crystal  symmetry  functional  result
YCuS2  Pnma  r²SCAN  D_calc 4.34 g cm⁻³; signed distance to the hull of all other phases (positive above) -8 meV atom⁻¹; cohesive energy (E_coh) 5.08 eV/atom
Ta3Mn3C  #109  r²SCAN  D_calc 12.21 g cm⁻³; signed distance to the hull of all other phases (positive above) 20 meV atom⁻¹; cohesive energy (E_coh) 6.20 eV/atom; density of states at the Fermi level 0.37 per eV per atom
ScRh3Si2  #191  GGA-PBE  D_calc 7.27 g cm⁻³; signed distance to the hull of all other phases (positive above) 66 meV atom⁻¹; cohesive energy (E_coh) 5.96 eV/atom; density of states at the Fermi level 0.29 per eV per atom
GdBe2Si2  I4/mmm  r²SCAN  D_calc 5.16 g cm⁻³; cohesive energy (E_coh) 4.53 eV/atom; density of states at the Fermi level 0.291 per eV per atom